Simulation summary

Compound	System	Theory	Remark	¹³⁹La A-tensor principal component (smallest in magnitude) [MHz]	Intermediate-magnitude principal value of the HFC tensor A(¹³⁹La) [MHz]	Principal ¹³⁹La hyperfine coupling of largest magnitude [MHz]
hexagonal lanthanum oxide	substitutional Sb impurity at the La site (Sb_La), charge +1, spin 1/2, about C3v symmetry, nucleus: La with 7 O at 2.38 to 2.78 Å, 5.3 Å from the atom with the most spin, mean of 3 alike	HSE06	this charge is never the stable one; the isotropic part lacks core polarization	6.26	6.31	6.90